## tetragonal NbRuRhAl (I-4m2, tetragonal)
DFT (PBEsol) results
c13: 200.8 GPa
c33: 301.9 GPa
c44: 102.9 GPa
polycrystalline Poisson's ratio ν (Hill average): 0.331
polycrystalline longitudinal sound velocity: 6.205 km s⁻¹
S-wave velocity of the polycrystalline material: 3.116 km s⁻¹

## PbCd2ZnSe4 (Pm), +2.4% biaxial strain in the (001) plane, other dimensions held
r2SCAN meta-GGA results
remark: without LO-TO splitting
highest optical phonon frequency at Γ: 202 cm-1

## tetragonal FeNi2Cu (P4/mmm, tetragonal), on the lattice of FePd2Cu
r2SCAN meta-GGA results
remark: without LO-TO splitting
highest optical phonon frequency at Γ: 197 cm-1

## BaCN2 (R-3m), +1% biaxial strain in the (0001) plane, other dimensions held
evGW0@r2SCAN results
calculated smallest direct gap: 5.740 eV

## cubic Mg6SiO8 (Fm-3m, cubic)
DFT (PBEsol) results
c44: 125.6 GPa
polycrystalline Poisson's ratio ν (Hill average): 0.200
polycrystalline longitudinal sound velocity: 9.282 km s⁻¹
S-wave velocity of the polycrystalline material: 5.683 km s⁻¹
Debye temperature from elastic constants: 878.1 K

## tetragonal TiAu2 (I4/mmm, tetragonal), -2.4% biaxial strain in the (100) plane
mBEEF results
net spin moment: 0.15 μ_B/atom

## rhombohedral CaTaN2 (R-3m, rhombohedral)
HSE06 hybrid DFT results
volume: 11.9 Å³ per atom

## rhombohedral ZnSnBr6 (R-3, rhombohedral)
DFT-LDA results
lowest Γ-point phonon frequency excluding acoustic modes (imaginary reported as negative): 45.38 cm-1

## tetragonal ordered Ca5Mg0.5Cd0.5 (I4/mmm, tetragonal)
DFT (PBEsol) results
DOS within ~0.4 eV of EF: 1.058 states/eV per atom

## tetragonal sodium azide (I4/mcm, tetragonal)
r2SCAN meta-GGA results
total (electronic + ionic) dielectric constant: 7.1
experimental value: NaN3 (R-3m): static permittivity 6.4

## tetragonal MgZnCdHgSe4 (I-4, tetragonal)
Hartree-Fock results
calculated band gap Eg: 7.43 eV

## tetragonal AuAg2Zn (P4/mmm, tetragonal), on the lattice of AuCu2Zn
r2SCAN meta-GGA results
product of resistivity and electron mean free path in the ab plane: 8.087 10⁻¹⁶ Ω m²
ρλ figure of merit for c-axis transport: 8.893 10⁻¹⁶ Ω m²

## In3Al3N5Sb (Cm)
HISS+SOC results
calculated band gap Eg: 0.00 eV

## orthorhombic CuSb2 (Pnnm, orthorhombic)
revTPSS results
DOS within ~0.2 eV of EF: 0.458 states/eV per atom

## hexagonal calcium zinc oxysulfide (P63mc, hexagonal), -0.75% uniaxial strain along [11-20]
r2SCAN+D3(BJ) results
remark: without LO-TO splitting
highest optical phonon frequency at Γ: 630 cm-1

## LaPtCu4 (F-43m)
HSE06 hybrid DFT results
polycrystalline Poisson's ratio ν (Hill average): 0.348
polycrystalline longitudinal sound velocity: 3.949 km s⁻¹
S-wave velocity of the polycrystalline material: 1.909 km s⁻¹
Debye temperature from elastic constants: 255.3 K

## GaAl3AsSb3 (R3m), -1.5% uniaxial strain along [1-100]
PBEsol0 results
calculated band gap Eg: 1.45 eV

## rhombohedral SrCaPtAl (R3m, rhombohedral)
r2SCAN meta-GGA results
formation energy per atom: -0.72 eV atom⁻¹

## cubic AgRhCuSi (F-43m, cubic)
HSE06 hybrid DFT results
volume: 13.6 Å³ per atom

## Na2H2ClF3 (Pm), +4.5% biaxial strain in the (001) plane
DFT (PBEsol) results
calculated band gap Eg: 4.96 eV

## tetragonal ordered ZnSe0.5Te0.5 (P-4m2, tetragonal), +1% uniaxial strain along [001]
HSE06 hybrid DFT results
calculated smallest direct gap: 1.934 eV
experimental value: unstrained ZnSe0.5Te0.5 (alloy, F-43m): band gap 2.12 eV

## rhombohedral Zn3Ga2Se6 (R3, rhombohedral), +2% uniaxial strain along [0001]
r2SCAN meta-GGA results
remark: without LO-TO splitting
highest optical phonon frequency at Γ: 248 cm-1

## rhombohedral lithium aluminum disulfide (R-3m, rhombohedral)
DFT (PBEsol) results
Debye temperature from elastic constants: 571.4 K

## Pt2SnPdSe8 (P-1)
HSE06+D3(BJ) results
formation energy per atom: -0.42 eV atom⁻¹

## tetragonal BaMn2Sn2 (I4/mmm, tetragonal)
r2SCAN meta-GGA results
lowest Γ-point phonon frequency excluding acoustic modes (imaginary reported as negative): 40.65 cm-1

## rhombohedral HInS2 (R3m, rhombohedral)
DFT (PBEsol) results
remark: without LO-TO splitting
highest optical phonon frequency at Γ: 1804 cm-1

## rhombohedral NaRhSSe (R3m, rhombohedral)
LMBJ results
calculated smallest direct gap: 1.737 eV

## monoclinic Ba3Sr3P3ICl2 (Cm, monoclinic), -1.2% biaxial strain in the (001) plane
HSE06 hybrid DFT results
unit-cell edge length a: 7.829 Å
unit cell dimension b: 13.56 Å
unit-cell parameter c: 8.158 Å
calculated density: 3.907 g/cm^3
mean NN distance: 3.097 Å
distance from chlorine to the closest atom in its first coordination shell: 3.320 Å

## tetragonal Ta2VMoGa2 (P-4m2, tetragonal)
HSE06 hybrid DFT results
volume: 15.6 Å³ per atom

## orthorhombic Sc2Ru3In (Cmmm, orthorhombic)
DFT (PBEsol) results
incompressibility: 167 GPa

## Ag2Rh5 (I4/mmm), +3% uniaxial strain along [001]
DFT (PBEsol) results
volume: 14.5 Å³ per atom

## Al2BP3 (P3m1), -1% biaxial strain in the (0001) plane
AM05 results
calculated band gap Eg: 0.84 eV